[HSE06 at r2SCAN's lattice] 4H-carborundum, vanadium atom occupying a Si lattice site adjacent to a P atom occupying a Si lattice site, 4H polytype, charge 0, C1 symmetry: mean P–C distance (defect P to 3 C neighbours) = 1.803 Å